{"formula": "third transition state in the aqueous cleavage of the Ti-N bond of Ti(OH)3-NHTi(OH)3 (a cluster model of the oxidised surface of a nitride of Ti) by HO2⁻ (keeping its O-O bond)", "case": "3 further explicit waters, etchant at 1 mol/L, a path on which the metal first binds the new group; at this point: H transfer", "xc": "ωB97M-V/SMD//B3LYP-D4", "Ti-N Wiberg bond order (bond to the leaving group)": 0.44, "intrinsic atomic orbital charge on the central Ti [e]": 1.46, "intrinsic atomic orbital charge on the leaving N [e]": -0.95}